Calculated properties

* CuHfInSe3 [Cmcm, No. 63]: optB88-vdW (remark: doubtful) hole mass (harmonic mean over directions) 0.414 m_e
* H4La2Te [R-3m, No. 166]: optB86b-vdW+SOC hole mass (harmonic mean over directions) 0.858 m_e
* Al2AsB4P5 [Cm, No. 8]: MS-PBEl hole mass (harmonic mean over directions) 0.377 m_e
* LuSc3N4 [P-6m2]: MS-B86bl hole mass (harmonic mean over directions) 0.352 m_e
* Al3InN6Sc2 [P-3m1, No. 164]: DFT-r2SCAN hole mass (harmonic mean over directions) 0.654 m_e
* CsH2KS2 [Pm, No. 6]: vdW-DF3-opt2 (remark: doubtful) hole mass (harmonic mean over directions) 1.005 m_e
* As2BGa2Sb [Imm2, No. 44]: DFT (LDA) hole mass (harmonic mean over directions) 0.129 m_e
* ScInS2 [P63/mmc]: TM hole mass (harmonic mean over directions) 0.281 m_e, energy relative to the R3m structure -13.97 meV/atom
* FrKCl2 [R-3m]: DFT-PBEsol (remark: doubtful) hole mass (harmonic mean over directions) 1.475 m_e
* CsLiZnTe2 [P3m1]: mBJ+SOC hole mass (harmonic mean over directions) 0.582 m_e
* GaLa2SbTe6 [Cm, No. 8]: r2SCAN+D3(BJ) (remark: doubtful: the gap is so narrow that the bands may be inverted) hole mass (harmonic mean over directions) 0.610 m_e
* AuRbSe2Te [C2/c, No. 15]: PBEsol+D3(BJ) (remark: doubtful: the gap is so narrow that the bands may be inverted) hole mass (harmonic mean over directions) 0.462 m_e
* AgAuBeS4Si [I-4, No. 82]: r2SCAN+SOC hole mass (harmonic mean over directions) 1.101 m_e
* S3Se3SnZr2 [P3m1, No. 156]: r2SCAN+D3(BJ) hole mass (harmonic mean over directions) 0.360 m_e
* AlAsGaIn2Sb3 [Cm, No. 8]: DFT-r2SCAN hole mass (harmonic mean over directions) 0.078 m_e, highest zone-centre vibration of the computed cell 319.6 cm⁻¹, energy of mixing from Ga3AlAsSb3 and In3AlAsSb3 in the Cm structure -4.216 meV/atom
* BeCd4SeTe4 [I-4m2, No. 119]: DFT (LDA) hole mass (harmonic mean over directions) 0.175 m_e
* Al4As3P [I-42m, No. 121]: DFT-r2SCAN hole mass (harmonic mean over directions) 0.291 m_e, shear modulus (Hill average) 46.86 GPa, Young's modulus (Hill average) 117.6 GPa, elastic constant C11 122.5 GPa, elastic constant C12 58.72 GPa
* Ga3AlSb3As [Cm]: PBEsol+D3 hole mass (harmonic mean over directions) 0.063 m_e
* Br3ClCsOV [P1, No. 1]: DFT-PBEsol (remark: doubtful) hole mass (harmonic mean over directions) 1.837 m_e
* Na2ScSbS4 [P2/m]: MS0 (remark: doubtful) hole mass (harmonic mean over directions) 0.456 m_e
* Ba2S3Sn [C2/c, No. 15]: rev-vdW-DF2 hole mass (harmonic mean over directions) 0.869 m_e
* BrORb3 [Pm-3m, No. 221]: DFT-PBEsol hole mass (harmonic mean over directions) 0.865 m_e, shear modulus (Hill average) 11.26 GPa, Young's modulus (Hill average) 28.15 GPa, elastic constant C11 42.42 GPa, elastic constant C12 6.91 GPa
* BiCaIO2 [Cmcm, No. 63]: DFT-r2SCAN (remark: doubtful: two programs disagree under PBEsol) hole mass (harmonic mean over directions) 0.856 m_e
* Sr2ScBiO6 [I4/m]: DFT-PBEsol (remark: doubtful) hole mass (harmonic mean over directions) 2.358 m_e